Computed values

We ran PBE0-D3(BJ) on gaseous SnF4(OH2) and found that its dipole moment is 4.98 D, its HOMO energy is -11.28 eV, its theoretical HOMO-LUMO gap is 8.66 eV, its zero-point energy is 88.3 kJ/mol, its standard entropy at 298 K is 389 J/(mol K) and its harmonic wavenumber of the strongest infrared band is 530 cm-1. We ran ωB97M-V without VV10//ωB97X-D3(BJ) on gaseous InMe2(NEt2) (name: (diethylamido)dimethylindium) and found that its dipole moment is 0.64 D. When gaseous Zr2Cl8, the dimer of ZrCl4 (from the crystal with space group P2/c, 2 formula units per primitive cell) is calculated with rev-vdW-DF2, the dipole moment is 0.00 D and the lowest harmonic wavenumber is 6 cm-1. We ran scalar-relativistic r2SCAN on the isolated neutral C–La diatomic system (μ < 0 if La is δ−, lowest-energy electronic solution found) and found that its dipole moment (1.6 Å apart) is 6.23 D. We ran PBE0-D3(BJ) on gaseous B(NMe2)2 and found that its dipole moment is 1.54 D, its HOMO energy is -4.62 eV, its theoretical HOMO-LUMO gap is 4.05 eV, its zero-point energy is 443.4 kJ/mol, its standard entropy at 298 K is 392 J/(mol K) and its harmonic wavenumber of the strongest infrared band is 1593 cm-1. We ran ωB97X-D3(BJ) on gaseous Rh(CH2CHCH2)(SiH2Cl)Cl(CO)2 (remark: a species has a lower, rearranged form) and found that its dipole moment is 4.70 D. We ran PBE0-D3(BJ) on gaseous [La(NMe2)3]2 and found that its dipole moment is 0.04 D, its HOMO energy is -5.27 eV, its theoretical HOMO-LUMO gap is 4.63 eV, its zero-point energy is 1263.8 kJ/mol, its standard entropy at 298 K is 882 J/(mol K) and its harmonic wavenumber of the strongest infrared band is 2936 cm-1. When gaseous ZnH(SiH3) (name: hydrido(silyl)zinc) is calculated with ωB97M-V without VV10//ωB97X-D3(BJ), the dipole moment is 0.27 D.